Simulation summary

According to HSE06, the polar o-phase of ZrO2 (space group Pca2_1) doped with Ta at 12.5% of cation sites and charge-balanced by vacancies on 3.12% of cation sites (fully relaxed, single Zr27Ta4O64 SQS) (remark: not checked against measurements) has a ⟨ε∞⟩ of 4.72. At the LDA level, monoclinic P21/c Hf0.5Zr0.5O2 doped with 12.5% C on the cation sites (fully relaxed, single Hf14Zr14C4O64 SQS) (remark: not checked against measurements) shows a ⟨ε∞⟩ of 4.76. At the PBEsol level, cation-codoped polar orthorhombic HfO2 containing Ba (3.12% of cation sites) and Nb (6.25% of cation sites) (fully relaxed, single Hf29Nb2BaO64 SQS) (remark: not checked against measurements) shows a ⟨ε∞⟩ of 5.27. According to HSE06, tetragonal ZrO2:Ge (P42/nmc, Ge at 25% of cations) (fully relaxed, single Zr24Ge8O64 SQS) (remark: not checked against measurements; the tetragonal cell is distorted, and is tetragonal only on average) has a ⟨ε∞⟩ of 4.45. At the r2SCAN level, vacancy-compensated Pr-doped HfO2 (monoclinic, P21/c) with 12.5% Pr on cation sites and 3.12% vacancies on O sites (fully relaxed, single Hf28Pr4O62 SQS) (remark: not checked against measurements) shows a ⟨ε∞⟩ of 4.48. At the r2SCAN+rVV10 level, P21/c-phase HfO2 with 6.25% of the cation sites taken by La and 3.12% of the anion sites taken by F (fully relaxed, single Hf30La2O62F2 SQS) (remark: not checked against measurements) shows a ⟨ε∞⟩ of 4.50. According to r2SCAN+rVV10, yttrium–cerium co-doped tetragonal Hf0.5Zr0.5O2 (P42/nmc), on 12.5% and 6.25% of cation sites respectively, with 3.12% of O sites vacant as compensation (fully relaxed, single Hf13Zr13Y4Ce2O62 SQS) (remark: not checked against measurements; the tetragonal cell is distorted, and is tetragonal only on average; nearer to cubic than to tetragonal) has a ⟨ε∞⟩ of 4.93. According to r2SCAN, Hf0.75Zr0.25O2 in space group Pca2₁ (No. 29) (fully relaxed, single Hf24Zr8O64 SQS) (remark: not checked against measurements) has a ⟨ε∞⟩ of 4.79.